| Compound | Space group | System | experiment | Method | Remark | Result |
|---|---|---|---|---|---|---|
| Bi2ZnZrO6 | Pba2 | - | - | r2SCAN+rVV10 | - | net spin moment 0.00 μB/atom |
| GaB | P-3 | without spin polarization | - | DFT (r2SCAN) | - | E_form 0.31 eV/atom |
| YSbSe | P4/nmm | (0 0 1) slab | - | r2SCAN+D4 | - | workfunction 5.13 eV |
| CaAgCuCl4 | P4122 | - | - | DFT (r2SCAN) | - | net spin moment 0.00 μB/atom |
| RhNbO4 | P21 | - | - | DFT (r2SCAN) | - | E_form -2.07 eV/atom |
| CrS2 | P-3m1 | - | - | r2SCAN+rVV10 | - | theoretical density 3.73 g/cm3; atomisation energy per atom 4.06 eV/atom; DOS at the Fermi level 0.521 per eV per atom |
| MgPdW2O8 | P42/mmc | start: HSE06 | - | derived from G0W0@HSE06 | - | G0W0 correction to the HSE06 band gap 1.60 eV |
| Hf2Ni9Ge | P4/mmm | (1 1 3) slab, without spin polarization | - | DFT (PBEsol) | - | specific surface energy 2.24 J m⁻² |
| Hf2TiN4 | Pnma | - | - | r2SCAN+rVV10 | - | cell volume per atom 10.6 Å³ per atom |
| Ni4Pd4CuCd | P4/mmm | - | - | DFT (r2SCAN) | - | theoretical density 10.45 g/cm3; atomisation energy per atom 4.06 eV/atom; DOS at the Fermi level 0.536 per eV per atom |
| Mg3MnO4 | R-3m | - | - | DFT (r2SCAN) | - | shear modulus of elasticity 109 GPa; elastic modulus (E) 268 GPa |
| MgPt7 | Fm-3m | - | - | DFT (r2SCAN) | - | cell volume per atom 15.2 Å³ per atom |
| SrFeC | P21/c | - | - | DFT (r2SCAN) | - | calculated energy gap 0.35 eV |
| fluorite-type CoSi2 | - | - | - | DFT (r2SCAN) | - | net spin moment 0.00 μB/atom |
| PdHf2O5 | P1 | - | - | DFT (r2SCAN) | - | cell volume per atom 12.1 Å³ per atom |
| Y9C | P63/mmc | - | - | DFT (r2SCAN) | the magnetic order is undecided | largest site-resolved magnetic moment 0.43 μ_B; volume magnetization μ_0M 0.23 T; absolute spin polarisation at the Fermi level 40 %; energy advantage of parallel spin alignment over the best alternative arrangement 3 meV per magnetic atom |
| CrRhSn2 | P-4n2 | - | - | DFT (r2SCAN) | - | largest site-resolved magnetic moment 3.71 μ_B; volume magnetization μ_0M 0.00 T; absolute spin polarisation at the Fermi level 0.00 %; energy advantage of parallel spin alignment over the best alternative arrangement -134 meV per magnetic atom |
| Ti3Co8ZnSi4 | Pm-3m | - | - | DFT (r2SCAN) | - | calculated energy gap 0.00 eV |
| Mn7C | P-1 | - | - | DFT (r2SCAN) | - | E_form 0.01 eV/atom |
| TaMn | I41/amd | - | - | DFT (r2SCAN) | - | largest site-resolved magnetic moment 2.70 μ_B; volume magnetization μ_0M 0.00 T; absolute spin polarisation at the Fermi level 0.00 %; energy advantage of parallel spin alignment over the best alternative arrangement -59 meV per magnetic atom |
| Sc2Rh3Ga9 | C2/c | - | - | DFT (r2SCAN) | - | E_form -0.70 eV/atom |
| NaInGe | P4/nmm | (0 0 1) slab | - | DFT (r2SCAN) | - | workfunction 2.60 eV |
| Ba3CS | C2/m | - | - | DFT (r2SCAN) | - | E_form -1.00 eV/atom |
| Al2Ge2O7 | P2/m | - | - | DFT (r2SCAN) | - | theoretical density 4.88 g/cm3; energy relative to competing phases 20 meV atom⁻¹; atomisation energy per atom 5.65 eV/atom |
| lammerite (Cu3(AsO4)2) | P21/c | - | - | PBE0 | - | calculated energy gap 4.57 eV |
| CaSeO3 | R3c | - | - | r2SCAN+U | - | net spin moment 0.00 μB/atom |
| LaMo3N5 | Pm | - | - | DFT (r2SCAN) | - | theoretical density 7.44 g/cm3; energy relative to competing phases 18 meV atom⁻¹; atomisation energy per atom 5.85 eV/atom; DOS at the Fermi level 0.29 per eV per atom |
| Ti2O3 | Fddd | - | Ti2O3 (R-3c): shear modulus = 94.5 GPa | r2SCAN+U | - | shear modulus of elasticity 89 GPa; elastic modulus (E) 224 GPa |
| Ni2MoO5 | I41/amd | - | - | r2SCAN+U | - | shear modulus of elasticity 50 GPa; elastic modulus (E) 132 GPa |
| NaRh2NbO6 | P63/m | - | - | DFT (r2SCAN) | - | E_form -1.78 eV/atom |
| NiW2O6 | Pbcn | - | - | r2SCAN+U | - | cell volume per atom 11.0 Å³ per atom |
| Mg2CrAu | C2/m | - | - | DFT (r2SCAN) | - | theoretical density 6.96 g/cm3; energy relative to competing phases 73 meV atom⁻¹; atomisation energy per atom 2.89 eV/atom; DOS at the Fermi level 0.32 per eV per atom |